Simulation summary

## Mo (space group No. 229), decohesion at a (100) layer of silicon atoms substituting for molybdenum, 2.52 Si atoms/nm² (1 per 4 primitive surface cells), charge-neutral supercell, cleaved between atomic layers 1.58 Å apart
r²SCAN results
remark: not checked against measurements; r2SCAN probably overstates the clean faces' magnetism
relaxed cleavage energy (sum over both faces): 6.27 J/m2

## SnO2 (space group P42/mnm), cleavage on the (110) plane, rutile-type structure, cut between atomic planes 0.75 Å apart, with O outermost on both sides
r²SCAN+rVV10 on r²SCAN geometries results
remark: not checked against measurements
relaxed work of separation W_sep in the 1×1 surface cell (both surfaces combined): 3.11 J/m2
unrelaxed work of separation (both surfaces combined): 3.86 J/m2
ideal cleavage strength (rigid separation, estimated at the opening where the r2SCAN stress peaks): 28.8 GPa

## FePt (space group No. 123), cleavage along the (001) plane, CuAu-type (L1_0), complementary Fe and Pt terminations, layers 1.86 Å apart before cleavage
r²SCAN+rVV10 on rescaled PBEsol geometries results
remark: not checked against measurements
relaxed work of separation W_sep in the 1×1 surface cell (both surfaces combined): 5.41 J/m2
unrelaxed work of separation (both surfaces combined): 5.52 J/m2
peak tensile stress in unrelaxed cleavage, approximated by the stress at PBEsol's peak-stress opening: 34.6 GPa

## IrAl3 (space group P63/mmc), cleavage on the (0001) plane, Na3As-type structure, with a stepped cut in a cell of 8.53 × 8.53 Å at 60°
r²SCAN results
remark: not checked against measurements; r2SCAN probably overstates the clean faces' magnetism; may depend on the slab's thickness
relaxed work of separation W_sep for the lowest-energy structure found with r2SCAN (both surfaces combined): 2.69 J/m2

## Ru (space group No. 194), decohesion at a (0001) layer of palladium atoms substituting for ruthenium, 3.95 Pd atoms/nm² (1 per 4 primitive surface cells), charge-neutral supercell, cleaved between atomic layers 2.13 Å apart
r²SCAN+rVV10 on r²SCAN geometries results
remark: not checked against measurements
relaxed cleavage energy (sum over both faces): 5.94 J/m2

## TiSi (space group No. 62), cleavage along the (101) plane, isotypic with FeB, axes ordered b < c < a, fracture between layers 0.38 Å apart, Ti exposed on both fracture faces
PBEsol on rescaled r²SCAN geometries results
remark: not checked against measurements
relaxed work of separation W_sep in the 1×1 surface cell (both surfaces combined): 4.92 J/m2
unrelaxed work of separation (both surfaces combined): 5.60 J/m2
ideal cleavage strength (rigid separation, estimated at the opening where the r2SCAN stress peaks): 32.8 GPa

## VAl3 (space group I4/mmm), cleavage on the (110) plane, D022 structure, cut between atomic planes 1.32 Å apart, with Al outermost on one side and V and Al on the other
PBEsol on rescaled r²SCAN geometries results
remark: not checked against measurements
relaxed work of separation W_sep in the 1×1 surface cell (both surfaces combined): 4.18 J/m2
unrelaxed work of separation (both surfaces combined): 4.37 J/m2
ideal cleavage strength (rigid separation, estimated at the opening where the r2SCAN stress peaks): 28.3 GPa

## CdSe (space group No. 216), cleavage along the (110) plane, cleaved between atomic layers 2.17 Å apart, each surface terminated by both Cd and Se
PBEsol on rescaled r²SCAN geometries results
remark: not checked against measurements
relaxed work of separation W_sep in the 1×1 surface cell (both surfaces combined): 0.685 J/m2
unrelaxed work of separation (both surfaces combined): 1.222 J/m2
ideal cleavage strength (rigid separation, estimated at the opening where the r2SCAN stress peaks): 8.60 GPa